Crystal, Space group, System, Theory, Remark, Result
Sc3In2N5, "R-3m, No. 166", -, PBEsol, -, formation energy -1.14 eV per atom
RbPdO6Br, "P312, No. 149", -, r²SCAN, -, volume 15.4 Å³ per atom
TiRuV2N4, "P3m1, No. 156", -, PET-OMat-S (machine-learned potential), -, formation energy -0.81 eV per atom
WTiSi2, "P21/m, No. 11", -, r²SCAN, -, electron-phonon coupling constant λ 0.544; electrons' mean free path at 300 K 3.681 nm
LiBaP, "P4/nmm, No. 129", -, SevenNet-l3i5 (machine-learned potential), -, lowest optical phonon at the zone centre (negative if imaginary) 67.49 cm⁻¹
Mg2HfZr7Zn2, "I4mm, No. 107", under uniaxial strain of +2% in the [001] direction, r²SCAN, without LO-TO splitting, highest zone-center phonon 228 cm⁻¹
Cd2P2O7 (cadmium diphosphate), "C2/m, No. 12", constrained to the Co2P2O7 lattice, r²SCAN, -, lowest optical phonon at the zone centre (negative if imaginary) -69.84 cm⁻¹
Pd4Se, "P-421c, No. 114", -3% biaxial strain parallel to (001), PBEsol, -, volume 15.2 Å³ per atom